{"compound": "InSbS3", "space_group": "Cmc21", "system": "-2.4% uniaxial strain along [010]", "method": "rVV10", "strain-induced change in total energy [meV/atom]": 1.944, "uniaxial normal stress (compression negative) [GPa]": -1.094}
{"compound": "Pt5Au", "space_group": "P4/mmm", "system": "+2.4% biaxial strain in the (001) plane", "method": "BEEF-vdW", "remark": "doubtful", "strain-induced change in total energy [meV/atom]": 6.504}
{"compound": "Sc2GaAlN4 (scandium gallium aluminum nitride)", "space_group": "I-4", "system": "+0.8% equibiaxial strain in (001)", "method": "PBEsol", "strain-induced change in total energy [meV/atom]": 0.525, "half-trace of the in-plane stress tensor (compression negative) [GPa]": 0.881}
{"compound": "BiO3Sb", "space_group": "Pna21", "system": "uniaxial strain ∥ [100]: +3%, transverse dimensions constant", "method": "PBEsol", "strain-induced change in total energy [meV/atom]": 3.364, "uniaxial normal stress (compression negative) [GPa]": 2.107}
{"compound": "scandium aluminate (ScAlO3)", "space_group": "P21/m", "system": "-1.5% equibiaxial strain in (100)", "method": "rigid-ion Morse (force field)", "strain-induced change in total energy [meV/atom]": 4.295, "half-trace of the in-plane stress tensor (compression negative) [GPa]": -3.989}
{"compound": "Y2In2GaN5 (yttrium indium gallium nitride)", "space_group": "R-3m", "system": "-1.5% equibiaxial strain in (10-10)", "method": "r2SCAN", "strain-induced change in total energy [meV/atom]": 5.485, "half-trace of the in-plane stress tensor (compression negative) [GPa]": -4.835}
{"compound": "Ag2BaGeSSe3", "space_group": "P1", "system": "uniaxial strain ∥ [100]: +2%, transverse dimensions constant", "method": "PBEsol", "strain-induced change in total energy [meV/atom]": 1.922, "uniaxial normal stress (compression negative) [GPa]": 1.187}
{"compound": "Hf-Cu compound HfCu2", "space_group": "P6/mmm", "system": "+2.25% biaxial strain parallel to (0001), zero out-of-plane strain", "method": "r2SCAN+SOC", "remark": "doubtful", "strain-induced change in total energy [meV/atom]": 16.16}
{"compound": "SnGe", "space_group": "P-6m2", "system": "+1.5% uniaxial strain along [0001], other dimensions held", "method": "PET-OMat-S (machine-learned potential)", "strain-induced change in total energy [meV/atom]": 2.102, "uniaxial normal stress (compression negative) [GPa]": 1.452}
{"compound": "CdZnS2 (cadmium zinc sulfide)", "space_group": "P-4m2", "system": "uniaxial strain ∥ [001]: +1.6%, transverse dimensions constant", "method": "r2SCAN", "strain-induced change in total energy [meV/atom]": 1.390, "uniaxial normal stress (compression negative) [GPa]": 1.485}
{"compound": "2H-tungsten diselenide", "system": "+5.4% [11-20]/[0001] shear strain", "method": "MACE-MPA-0+D3(BJ) (machine-learned potential)", "strain-induced change in total energy [meV/atom]": 3.098, "τ [GPa]": 0.797}
{"compound": "AsBe2P3Sn2", "space_group": "C2", "system": "-1.2% equibiaxial strain in (001)", "method": "SevenNet-0+D3(BJ) (machine-learned potential)", "strain-induced change in total energy [meV/atom]": 1.774, "half-trace of the in-plane stress tensor (compression negative) [GPa]": -1.179}
{"compound": "TaIrGe", "space_group": "F-43m", "system": "+1.6% biaxial strain in the (110) plane", "method": "r2SCAN", "strain-induced change in total energy [meV/atom]": 9.721, "half-trace of the in-plane stress tensor (compression negative) [GPa]": 5.363}
{"compound": "Pt7Ni2", "space_group": "P-31m", "system": "+2.4% biaxial strain in the (11-20) plane", "method": "HSE12s", "remark": "doubtful", "strain-induced change in total energy [meV/atom]": 17.99, "half-trace of the in-plane stress tensor (compression negative) [GPa]": 7.989}
{"compound": "Cd4Hg2S3Se2Te", "space_group": "Cm", "system": "-1.2% equibiaxial strain in (001)", "method": "SevenNet-0 (machine-learned potential)", "strain-induced change in total energy [meV/atom]": 1.788, "half-trace of the in-plane stress tensor (compression negative) [GPa]": -0.818}
{"compound": "Co-Ga compound CoGa2", "space_group": "P4/mmm", "system": "+2% biaxial strain parallel to (110), zero out-of-plane strain", "method": "MACE-MPA-0 (machine-learned potential)", "strain-induced change in total energy [meV/atom]": 10.04, "half-trace of the in-plane stress tensor (compression negative) [GPa]": 5.109}
{"compound": "Al2B3N5", "space_group": "Imm2", "system": "+1% equibiaxial strain in (001)", "method": "PET-OMAD-S+D3(BJ) (machine-learned potential)", "strain-induced change in total energy [meV/atom]": 2.309, "half-trace of the in-plane stress tensor (compression negative) [GPa]": 4.930}
{"compound": "KCuH2 (potassium copper hydride)", "space_group": "C2/m", "system": "+2% [001] uniaxial strain", "method": "PBEsol", "strain-induced change in total energy [meV/atom]": 0.704, "uniaxial normal stress (compression negative) [GPa]": 0.760}
{"compound": "2H delafossite copper aluminum oxide", "system": "+2% biaxial strain parallel to (11-20), zero out-of-plane strain", "method": "r2SCAN", "strain-induced change in total energy [meV/atom]": 12.35, "half-trace of the in-plane stress tensor (compression negative) [GPa]": 9.925}
{"compound": "Al3As3GaSb", "space_group": "R3m", "system": "uniaxial strain ∥ [1-100]: -3.6%, transverse dimensions constant", "method": "SCAN+rVV10", "strain-induced change in total energy [meV/atom]": 13.81, "uniaxial normal stress (compression negative) [GPa]": -5.212}
{"compound": "strontium stannate (SrSnO3)", "space_group": "Cmcm", "system": "uniaxial strain ∥ [100]: +1.6%, transverse dimensions constant", "method": "r2SCAN", "strain-induced change in total energy [meV/atom]": 3.397, "uniaxial normal stress (compression negative) [GPa]": 5.060}
{"compound": "CsRbLi2Zn2O4", "space_group": "C222", "system": "+2% uniaxial strain along [001], other dimensions held", "method": "r2SCAN+D3(BJ)-ATM", "strain-induced change in total energy [meV/atom]": 2.339, "uniaxial normal stress (compression negative) [GPa]": 2.563}
{"compound": "Sc-Ru-Pt compound Sc2RuPt", "space_group": "P4/mmm", "system": "+3% equibiaxial strain in (100)", "method": "PBEsol", "strain-induced change in total energy [meV/atom]": 27.19, "half-trace of the in-plane stress tensor (compression negative) [GPa]": 8.521}
{"compound": "InGaAlAs3 (indium gallium aluminum arsenide)", "space_group": "P3m1", "system": "uniaxial strain ∥ [0001]: +3%, transverse dimensions constant", "method": "GFN1-xTB (tight binding)", "strain-induced change in total energy [meV/atom]": 6.563, "uniaxial normal stress (compression negative) [GPa]": 2.933}
{"compound": "Na3InP2 (sodium indium phosphide)", "space_group": "Ibam", "system": "-3% biaxial strain parallel to (001), zero out-of-plane strain", "method": "PET-OMat-S (machine-learned potential)", "strain-induced change in total energy [meV/atom]": 7.662, "half-trace of the in-plane stress tensor (compression negative) [GPa]": -1.553}
{"compound": "Pb4SSe2Te", "space_group": "P2/m", "system": "+1.6% biaxial strain parallel to (001), zero out-of-plane strain", "method": "optB88-vdW", "strain-induced change in total energy [meV/atom]": 5.125, "half-trace of the in-plane stress tensor (compression negative) [GPa]": 1.569}
{"compound": "Pd-Sn compound PdSn2", "space_group": "Fm-3m", "system": "+3% [001] uniaxial strain", "method": "PBEsol", "remark": "doubtful", "strain-induced change in total energy [meV/atom]": 3.354}
{"compound": "B1 lead telluride", "system": "+2.4% [111] uniaxial strain", "method": "GFN1-xTB (tight binding)", "strain-induced change in total energy [meV/atom]": 2.270, "uniaxial normal stress (compression negative) [GPa]": 0.976}
{"compound": "rutile SnO2", "space_group": "P42/mnm", "system": "+2% biaxial strain in the (100) plane", "method": "r2SCAN", "strain-induced change in total energy [meV/atom]": 8.210, "half-trace of the in-plane stress tensor (compression negative) [GPa]": 5.550}
{"compound": "InTe", "space_group": "R3m", "system": "-3% biaxial strain in the (0001) plane", "method": "rev-vdW-DF2", "strain-induced change in total energy [meV/atom]": 12.86, "half-trace of the in-plane stress tensor (compression negative) [GPa]": -1.932}
{"compound": "Ta-Rh-Sn compound TaRhSn", "space_group": "F-43m", "system": "+4.5% equibiaxial strain in (001)", "method": "PET-MAD-S 1.6 (machine-learned potential)", "strain-induced change in total energy [meV/atom]": 63.30, "half-trace of the in-plane stress tensor (compression negative) [GPa]": 11.29}
{"compound": "AgCuHgS4Sn", "space_group": "I-4", "system": "+0.5% equibiaxial strain in (100)", "method": "PBEsol", "strain-induced change in total energy [meV/atom]": 0.179, "half-trace of the in-plane stress tensor (compression negative) [GPa]": 0.263}